First-principles data

Task: estimate the r2SCAN meta-GGA result for HfCo2Si2 in I4/mmm.
Answer: interband ε2 (3 eV) 11 and interband ε2 (5 eV) 8.4

Q: What does r2SCAN meta-GGA give for ZrCo6Ge6 in P6/mmm?
A: The interband ε2 (0.5 eV) is 47, the interband ε2 (0.75 eV) is 34, the interband ε2 (1 eV) is 29, the interband ε2 (1.25 eV) is 33, the interband ε2 (1.5 eV) is 18 and the interband ε2 (2 eV) is 17.